Simulation summary

| compound | method | interface energy [J/m²] |
|---|---|---|
| film of Cd on BeTe (001) | DFT-r2SCAN | 0.24 |
| film of MgB₂ on ZnO (101̄0) | DFT-r2SCAN | -2.99 |